{"compound": "trigonal BTe", "space_group": "P-3m1", "method": "rVV10", "average volume per atom [Å³/atom]": 21.6}